Calculated properties

DFT (r2SCAN) run on ZrNbCu2Sn4 in P4mm finished: electrons per atom (filled shells, Sn 5s) = 1.3, band centre from the Fermi level (filled shells, Sn 5s) = -7.95 eV, electrons per atom (filled shells, Sn 5p) = 2.8, band centre from the Fermi level (filled shells, Sn 5p) = -3.44 eV
DFT (r2SCAN) run on o-MAX AlMo2TiC2 finished: electrons per atom (filled shells, C 2p) = 3.2, band centre from the Fermi level (filled shells, C 2p) = -4.60 eV
DFT (r2SCAN) run on Ir2RuMg in P4/mmm, tetragonal finished: states at Fermi level with spin-orbit coupling = 0.65 per eV per atom, cohesive energy with spin-orbit coupling = 5.33 eV/atom
r2SCAN shifted to the HSE06 gap run on Ca5Ta4O15 in P-3m1 finished: onset of direct absorption at 1 per μm = 5.21 eV, calculated onset above band gap = 0.67 eV, onset of direct absorption at 10 per μm = 5.47 eV, direct absorption at 589 nm = 0.00 per μm, efficiency of an ideal solar cell 0.5 μm thick by direct absorption = 0.0 %
DFT (r2SCAN) run on Au2ScYSi2 in P3m1, trigonal finished: electrons per atom (filled shells, Si 3p) = 3.3, band centre from the Fermi level (filled shells, Si 3p) = -3.80 eV
DFT (r2SCAN) run on Nb2Fe3Ge in R-3m finished: nearest neighbours (Fe–Fe) = 2.43 Å, nearest neighbours (Fe–Ge) = 2.48 Å, nearest neighbours (Nb–Ge) = 2.85 Å
DFT (r2SCAN) run on Zr2VB6 in P6/mmm finished: plasma frequency = 3.60 eV, rms Fermi velocity = 4.71 ×10⁵ m/s, resistivity times mean free path = 19.5 ×10⁻¹⁶ Ω m², lowest plasma frequency = 3.41 eV, highest plasma frequency = 3.94 eV, resistivity times mean free path along best axis = 15.6 ×10⁻¹⁶ Ω m²
r2SCAN + spin-orbit coupling run on SrRbSbS4 in P21/m, monoclinic finished: valence spin splitting = 0.00 meV, valence spin splitting coefficient α = 0.00 eV Å, conduction spin splitting = 0.00 meV, conduction spin splitting coefficient α = 0.00 eV Å
DFT (r2SCAN) run on AgLa2F8 in C2/m, monoclinic finished: magnetic moment = 0.00 μB per atom
r2SCAN+rVV10 run on UInBr6 in C2/m, monoclinic finished: hole density of states mass = 3.0 m_e, effective density of valence states at 300 K = 1.3e+20 per cm³, distance to the next valence band of its spin = 0.23 eV
DFT (r2SCAN) run on NiMn3Sc2 in C2/m, monoclinic finished: elastic constant (C46) = 11.9 GPa
DFT (r2SCAN) run on ordered Hf0.5Zr4.5Al in P4/mmm, tetragonal finished: mean Bader charge (Hf) = -0.38 e, mean Bader charge (Zr) = 0.33 e, mean Bader charge (Al) = -1.28 e